Computed values

SiO2 in Fd-3m by DFT-r2SCAN -> lattice constant a 7.403 Å, density 1.968 g/cm³, mean distance to the nearest neighbour 1.603 Å, shortest distance from Si to its first shell of neighbours 1.603 Å, longest distance from Si to its first shell of neighbours 1.603 Å [measured: a = 7.13 Å (high-cristobalite), density 2.21 g/cm³ (β-cristobalite)]
IrCu6Al in R-3m, -1% biaxial strain in the (0001) plane by DFT-r2SCAN -> lattice constant a 4.051 Å, lattice constant c 20.36 Å, density 10.33 g/cm³, mean distance to the nearest neighbour 2.470 Å, shortest distance from Ir to its first shell of neighbours 2.514 Å, longest distance from Ir to its first shell of neighbours 2.870 Å
Nb3CN2 in P-6m2, #187, -1.5% biaxial strain in the (0001) plane by DFT-PBE -> lattice constant a 2.946 Å, lattice constant c 8.653 Å, density 8.137 g/cm³, mean distance to the nearest neighbour 2.217 Å, shortest distance from C to its first shell of neighbours 2.222 Å, longest distance from C to its first shell of neighbours 2.222 Å
CoPd4Al2 in Pnma, #62 by DFT-PBE -> lattice constant a 5.345 Å, lattice constant b 4.062 Å, lattice constant c 18.38 Å
TiVO4 in Cmmm, +1.5% biaxial strain in the (100) plane by DFT-PBE -> lattice constant a 6.483 Å, lattice constant b 6.676 Å, lattice constant c 2.949 Å, density 4.236 g/cm³, mean distance to the nearest neighbour 1.952 Å, shortest distance from O to its first shell of neighbours 1.952 Å
magnesite (MgCO3) in R-3c, #167, at 5 GPa by DFT-PBEsol -> lattice constant a 4.605 Å, lattice constant c 14.55 Å, density 3.144 g/cm³, mean distance to the nearest neighbour 1.444 Å, mean distance from the Mg site to its 6 nearest neighbours 2.065 Å [measured: MgCO3 (magnesite, R-3c) at ambient pressure: a = 4.632, c = 15.01 Å, density 2.958 g/cm³]
ordered Cd0.5Hg0.5Te in R3m, #160 by DFT-PBEsol -> lattice constant a 4.593 Å, lattice constant c 22.46 Å, density 6.899 g/cm³, mean distance to the nearest neighbour 2.808 Å, shortest distance from Cd to its first shell of neighbours 2.805 Å, longest distance from Cd to its first shell of neighbours 2.805 Å
TaSbO5 in P2/m, #10 by DFT-PBE -> lattice constant a 6.821 Å, lattice constant b 3.858 Å, lattice constant c 7.801 Å, density 6.447 g/cm³, mean distance to the nearest neighbour 1.945 Å, β of the conventional cell 106.2 °
Al2NP in R3m, #160, +1.2% biaxial strain in the (0001) plane by DFT-PBEsol -> lattice constant a 3.487 Å, lattice constant c 17.33 Å, density 2.702 g/cm³, mean distance to the nearest neighbour 2.034 Å, shortest distance from P to its first shell of neighbours 2.259 Å, longest distance from P to its first shell of neighbours 2.343 Å
BaSrTi2O6 in Amm2, #38, -1.5% biaxial strain in the (001) plane by DFT-PBE -> lattice constant a 3.897 Å, lattice constant b 7.796 Å, lattice constant c 8.675 Å, density 5.251 g/cm³, mean distance to the nearest neighbour 2.043 Å, shortest distance from Ba to its first shell of neighbours 2.723 Å
GeSc2Se2Te2 in I-4m2, #119 by DFT-r2SCAN -> lattice constant a 5.783 Å, lattice constant c 10.98 Å, density 5.208 g/cm³, mean distance to the nearest neighbour 2.779 Å, shortest distance from Te to its first shell of neighbours 2.867 Å, longest distance from Te to its first shell of neighbours 2.894 Å
ordered Si0.125Ge0.875 in P-43m, #215 by DFT-PBE -> lattice constant a 5.717 Å, density 4.767 g/cm³, mean distance to the nearest neighbour 2.460 Å
CsPbCl2I in Pmmm by DFT-PBE -> lattice constant a 4.625 Å, lattice constant b 5.623 Å, lattice constant c 16.37 Å, density 4.195 g/cm³, mean distance to the nearest neighbour 3.165 Å
ScAlO3 in R3c, #161, -0.8% biaxial strain in the (0001) plane by DFT (LDA) -> lattice constant a 4.985 Å, lattice constant c 13.10 Å, density 4.237 g/cm³, mean distance to the nearest neighbour 1.888 Å, shortest distance from O to its first shell of neighbours 1.854 Å, longest distance from O to its first shell of neighbours 2.167 Å [measured: unstrained ScAlO3 (perovskite, Pnma): density 4.28 g/cm³]
Ru4Pd3 in R3, #146, at 10 GPa by DFT-PBE -> lattice constant a 7.121 Å, lattice constant c 6.616 Å, density 12.41 g/cm³, mean distance to the nearest neighbour 2.630 Å, mean distance from the Pd site to its 12 nearest neighbours 2.704 Å
Ag6InSn in P4/mmm by DFT-PBE -> lattice constant a 4.245 Å, lattice constant c 8.528 Å, density 9.519 g/cm³, mean distance to the nearest neighbour 2.996 Å, shortest distance from In to its first shell of neighbours 2.994 Å, longest distance from In to its first shell of neighbours 3.001 Å